Task: estimate the harmonic transition-state theory on optB88-vdW//rev-vdW-DF2 result for Si2Cl6* → SiCl2SiCl3* + Cl* on Br-precovered, Si-terminated tetragonal MoSi2(112) (4.8 Br/nm²) (in-plane cell area 1.24 nm²) (remark: the same calculation in rev-vdW-DF2 missed its lab check on clean surfaces' barriers; the surface itself rearranges; the layer rearranges into a higher form than its reference, and a lower one may exist; the saddle is mainly another motion than the bond's breaking; may be too fast, as any rise to the separated fragments isn't counted).
Answer: log10 of the rate constant of the forward reaction in s⁻¹ at 200 °C -5.1, log10 of the rate constant of the forward reaction in s⁻¹ at 300 °C -2.2, log10 of the rate constant of the forward reaction in s⁻¹ at 400 °C -0.2 and log10 of the reactive sticking probability at 300 °C, assuming no blocking by the layer -14.7

Task: estimate the hybrid DFT (HSE06) result for Ba incorporated on the Ga sublattice in Al3GaP4 in P-43m (ordered alloy).
Answer: nearest-neighbour distance d_NN of Ba (neighbour: P), charge +1 2.86 Å, off-center distance of the Ba dopant, charge state +1 0.76 Å, nearest-neighbour distance d_NN of Ba (neighbour: P), charge 0 2.85 Å, off-center distance of the Ba dopant, charge state 0 0.66 Å, nearest-neighbour distance d_NN of Ba (neighbour: P), charge -1 2.88 Å and off-center distance of the Ba dopant, charge state -1 0.35 Å

Q: What does r2SCAN+rVV10 give for a shorted capacitor of wurtzite Al0.67Sc0.33N (0001) between Mo(110) electrodes (8 cation planes thick, ordered alloy with zigzag chains of the rarer cation, bcc Mo strained to fit the film, abrupt single-domain model, with 1/3 N removed and 1/3 O added for each outermost cation at its top interface, polarized away from the top interface, planes counted from the interface that the polarization points away from) (remark: not checked against measurements)?
A: The average cation Bader charge in cation layer 1 is 2.20 e, the average cation Bader charge in cation layer 2 is 2.23 e, the average cation Bader charge in cation layer 3 is 2.22 e, the average cation Bader charge in cation layer 4 is 2.22 e, the average cation Bader charge in cation layer 5 is 2.23 e and the average cation Bader charge in cation layer 6 is 2.23 e.

Q: What does DD-r2SCAN give for a Ga–F defect pair (Ga_Sn–F_O) in rutile tin dioxide (lowest-energy structure taken separately for each charge) (remark: not checked against measurements)?
A: The P_min (q = 0), lowest principal value of the elastic dipole tensor P_ij (P > 0 for expansion) is -10.1 eV, the intermediate principal elastic dipole component, charge 0 (sign convention: positive = expansive) is -7.2 eV and the largest eigenvalue of the defect force-dipole tensor at charge 0 (positive when the defect expands the lattice) is -0.2 eV.

Task: estimate the CCSD(T)//ωB97X-D3(BJ) result for the gas-phase ligand exchange W(CH3)6 + Si2H6 → WH(CH3)5 + CH3SiH2SiH3 (remark: not checked against measurements).
Answer: H(products) − H(reactants) at 298 K -38.1 kJ mol⁻¹

Task: estimate the DFT (r2SCAN) result for Ir diffusing by the vacancy mechanism in AlOs in Pm-3m (substituting for Os, as a complex with a vacant Os site) (remark: this method missed its lab check; an upper bound).
Answer: diffusion activation energy at constant vacancy concentration 2.88 eV

Task: estimate the RPBE result for S substituting for Rh at the Σ3 (111)[1-10] symmetric tilt grain boundary in CsCl-type RhAl (one solute atom per 0.61 nm²) (remark: not checked against measurements; the solute relaxes over 1 Å off that site).
Answer: E_seg,min (from a substitutional site in bulk RhAl, negative if bound) -1.39 eV

Task: estimate the DFT (r2SCAN) result for As on Ga's site next to S on As's site in zinc-blende GaAs in F-43m (in its lowest form at each charge).
Answer: relaxation volume ΔV_rel of the +1 charge state, Fermi energy at the valence band edge 5.9 Å3, Ω_rel for q = +1 with E_F at the conduction-band minimum 23.7 Å3, change in formation energy per unit tensile biaxial strain in the (001) plane for charge state +1 with the Fermi level at the valence band maximum -31 meV/%, dE_f/dε for uniaxial stress ∥ [110] (ε > 0 in tension, q = +1, E_F = E_VBM, min. over orientations) -66 meV/% and upper limit over orientations of the formation energy vs. tensile strain slope, uniaxial stress along [110], charge +1, Fermi energy at the valence band edge 36 meV/%